Calculated properties

MgHfRh4Zn2 in P4/mmm, neutral Mg vacancy, 32-atom cell
functional: GGA-PBEsol
DOS within ~0.4 eV of EF: 0.528 states/eV per atom

Ag9ZnIn2 in P4/mmm, neutral Ag interstitial, 24-atom cell
functional: TASK
DOS within ~0.4 eV of EF: 0.252 states/eV per atom

V3Al in Pm-3n, Ge substituting for Al, 25% Ge
functional: r2SCAN+rVV10
DOS within ~0.4 eV of EF: 1.200 states/eV per atom
near-EF spin polarization: -16.03 %
net μ_spin per cell: 5.946 μB
maximum local spin moment: 0.387 μB

ScHfPd4Si2 in Amm2, In substituting for Si (next to 6 Pd and 3 Sc), substituted fraction x = 1/8
functional: SOGGA
DOS within ~0.4 eV of EF: 0.454 states/eV per atom

HfCuAl2 in P4/mmm
functional: HSE
DOS within ~0.4 eV of EF: 0.281 states/eV per atom

La4PtPd3 in Pmm2
functional: GGA-PBEsol
DOS within ~0.4 eV of EF: 0.759 states/eV per atom

ordered Mg0.5Zn1.5Ga in Immm, Sn substituting for Mg, substituted fraction x = 1/6
functional: r2SCAN+rVV10
DOS within ~0.4 eV of EF: 0.278 states/eV per atom

six-layer hexagonal BaRuO3, K substituting for Ba (site 1 of 2), substituted fraction x = 1/6
functional: HSE
DOS within ~0.4 eV of EF: 0.357 states/eV per atom

ordered Hf1.5Zr0.5C in R-3m
functional: r2SCAN+SOC
DOS within ~0.4 eV of EF: 0.534 states/eV per atom

HfTa4Nb2C7 in C2/m
functional: MS0
DOS within ~0.4 eV of EF: 0.296 states/eV per atom

Ir3RuO8 in Immm
functional: r2SCAN+rVV10
DOS within ~0.4 eV of EF: 0.451 states/eV per atom
E_mix (ref. RuO2 and IrO2, both P42/mnm): -8.392 meV/atom

Au5Ag6Ga in C2/m
functional: GGA-PBEsol
DOS within ~0.4 eV of EF: 0.293 states/eV per atom

TiRu2IrCo4 in C2/m, neutral Ti vacancy, 32-atom cell
functional: HSE
DOS within ~0.4 eV of EF: 0.415 states/eV per atom
near-EF spin polarization: 5.14 %
maximum local spin moment: 2.031 μB

CaAg5In in I-4m2, neutral He interstitial, 28-atom cell
functional: GGA-PBEsol
DOS within ~0.4 eV of EF: 0.358 states/eV per atom

Mo4MgAl19 in P1, pair in the middle configuration
functional: r²SCAN
DOS within ~0.4 eV of EF: 0.211 states/eV per atom

Pt9In2Bi in P4/mmm, Sb substituting for Bi, substituted fraction x = 1/4
functional: GGA-PBEsol
DOS within ~0.4 eV of EF: 0.493 states/eV per atom

ZrTi2SnSe8 in P2
functional: MS1
DOS within ~0.4 eV of EF: 0.177 states/eV per atom

δ-Ni2Al3
functional: optB88-vdW
DOS within ~0.4 eV of EF: 0.276 states/eV per atom

Nb2Ru3Ni3Al4 in P1, neutral Ni-on-Ru antisite (site 2 of 3), 36-atom cell
functional: r2SCAN+rVV10
DOS within ~0.4 eV of EF: 0.543 states/eV per atom

La2Ir in P-3m1
functional: HSE12
DOS within ~0.4 eV of EF: 0.577 states/eV per atom

ordered Hf0.25Zr0.75P in Pm-3m, As substituting for P (next to 2 Hf and 4 Zr), substituted fraction x = 1/16
functional: r²SCAN
DOS within ~0.4 eV of EF: 0.435 states/eV per atom

LaAu2Ge2 in P4/nmm, neutral La-on-Au antisite defect (5-fold site), 30-atom supercell
functional: r2SCAN+SOC
DOS within ~0.4 eV of EF: 0.360 states/eV per atom

VFe2Pt9 in P4/mmm, neutral vanadium-on-Fe antisite defect, 48-atom supercell
functional: r2SCAN+rVV10
DOS within ~0.4 eV of EF: 0.820 states/eV per atom
near-EF spin polarization: 2.90 %
net μ_spin per cell: 41.35 μB
maximum local spin moment: 3.635 μB

Y2Pd9Te in P4/mmm, Zr substituting for Y, substituted fraction x = 1/4
functional: r²SCAN
DOS within ~0.4 eV of EF: 0.453 states/eV per atom